Calculated properties

When the reaction Ru(tmm)(CO)3 → Ru(tmm)(CO)2* + CO (Ru(tmm)(CO)3 = tricarbonyl(trimethylenemethane)ruthenium) at a full inhibitor layer of acetic acid (bound by AcOH + OH* → C2H3O2* + H2O; 3.4 per nm²) on amorphous SiO2 with 4.1 OH/nm² (1.45 nm² supercell) is calculated with optB88-vdW//r²SCAN+rVV10 (remark: not checked against measurements; one patch of a glass that a learned potential made; the slab has a lower form), the reaction energy from the separated reactants to the adsorbed products is 0.61 eV and the reaction energy from the separated reactants to the separated products is 0.98 eV. When the reaction Ti(CH3CH(CH3)O)4* + H* → Ti(CH3CH(CH3)O)3* + CH3CH(CH3)OH* on Si-terminated C49-TiSi2(021) (axes a < c < b) is calculated with rev-vdW-DF2 (remark: this method puts whole depositions too far uphill), the ΔE of reaction with adsorbates at infinite separation is 0.70 eV. We ran r²SCAN+rVV10//rev-vdW-DF2 on the reaction Ru(tmm)* → Ru* + tmm* on Al-terminated RuAl(100) (tmm: trimethylenemethane) (remark: this method puts whole depositions too far uphill) and found that its ΔE of reaction with adsorbates at infinite separation is 0.43 eV. When the reaction cyclo[CH2CH2CH2CH2CH]* → cyclo[CH2CH2CH2CHCH]* + H* on Al-terminated γ-TiAl(110) is calculated with optB88-vdW//rev-vdW-DF2 (remark: not checked against measurements), the ΔE of reaction with adsorbates at infinite separation is -0.11 eV. We ran optB88-vdW//rev-vdW-DF2 on the bond scission of adsorbed SiH2Br that gives SiH2* and Br* on molybdenum (321) (remark: not checked against measurements) and found that its ΔE of reaction with adsorbates at infinite separation is -1.43 eV. We ran RPBE//rev-vdW-DF2 on the reaction Ti(N(CH3)2)2* → Ti(CH3NCH2)(N(CH3)2)* + H* on Al-terminated Al3Ti(110) (remark: this method puts whole depositions too far uphill; the program warned about an electronic state) and found that its ΔE of reaction with adsorbates at infinite separation is 0.37 eV. We ran RPBE//rev-vdW-DF2 on the bond-breaking step that turns adsorbed CH2CHCH into adsorbed CHCHCH plus hydrogen adatom on Al/Co-terminated CoAl(110) (remark: not checked against measurements) and found that its ΔE of reaction with adsorbates at infinite separation is 0.07 eV. When the reaction PhPO3H2 → PC6H6O3* + H* (PhPO3H2 = phenylphosphonic acid) on amorphous Al2O3 with 7.2 OH/nm² (1.11 nm² supercell) is calculated with rev-vdW-DF2//r²SCAN+rVV10 (remark: not checked against measurements; one patch of a glass that a learned potential made; the slab has a lower form), the reaction energy from the separated reactants to the adsorbed products is -2.38 eV. We ran rev-vdW-DF2//r²SCAN+rVV10 on the reaction Ru(chd)(CO)3 → Ru(chd)(CO)3* (between the inhibitors; Ru(chd)(CO)3 = tricarbonyl(1,3-cyclohexadiene)ruthenium) at a full inhibitor layer of 3-hexyne (bound by hexyne → C6H9* + ½ H2; 3.2 per nm²), less one molecule per cell, on bare Ru(0001) (1.57 nm² cell) (remark: not checked against measurements; other bonds change too; the inhibitors move aside, over an unknown barrier) and found that its reaction energy from the separated reactants to the adsorbed products is -2.08 eV. We ran r²SCAN+rVV10 on the reaction O-H* + Ru(acac)2(CO)2 → O-Ru(acac)(CO)2* + Hacac (Ru(acac)2(CO)2 = bis(acetylacetonato)dicarbonylruthenium) on amorphous Ta2O5 with 4.7 OH per nm² (1.27 nm² cell) (remark: not checked against measurements; one patch of a glass that a learned potential made; the slab has a lower form) and found that its reaction energy from the separated reactants to the adsorbed products is -0.65 eV, its reaction energy from the separated reactants to the separated products is -0.45 eV and its byproduct desorption energy, E_des is 0.20 eV. We ran RPBE//rev-vdW-DF2 on cyclo[CCH2CH2CHCHCH2CH2CH]* → cyclo[CCH2CH2CHCHCHCH2CH]* + H* on θ-CuAl2(001) with Al termination (remark: not checked against measurements) and found that its ΔE of reaction with adsorbates at infinite separation is 0.36 eV. We ran RPBE//rev-vdW-DF2 on cyclo[CH(SiI2)CHCHCHCH]* → Cp(ads) + SiI2* on the Si-terminated (10-12) surface of TaSi2 (remark: not checked against measurements) and found that its ΔE of reaction with adsorbates at infinite separation is 0.06 eV. We ran r²SCAN+rVV10 on the reaction hexyne → C6H9* + H* (by C-H scission; hexyne = 3-hexyne) on Pt (111), bare (1.07 nm² supercell) (remark: not checked against measurements; its electronic state is in doubt) and found that its energy change from isolated reactants to adsorbed products, surface annealed is -3.31 eV. When the reaction Ti(CH3CH(CH3)O)* + H* → Ti* + CH3CH(CH3)OH* on N/Ti-terminated TiN(100) is calculated with RPBE//rev-vdW-DF2 (remark: this method puts whole depositions too far uphill), the ΔE of reaction with adsorbates at infinite separation is 1.41 eV. We ran HSE06-D3(BJ)//r²SCAN+rVV10 on the reaction SiMe3(NMe2) → SiMe3* + NMe2* (SiMe3(NMe2) = (dimethylamino)trimethylsilane) on hydroxylated m-ZrO2(-111) surface (4.5 bridging OH/nm²) (1.33 nm² supercell) (remark: not checked against measurements) and found that its energy change from isolated reactants to adsorbed products, surface annealed is -1.17 eV. When the bond scission of adsorbed CH3C(CH2)OH that gives CH3C(CH)OH* and H* on iridium (211) is calculated with rev-vdW-DF2 (remark: not checked against measurements), the ΔE of reaction with adsorbates at infinite separation is -0.37 eV.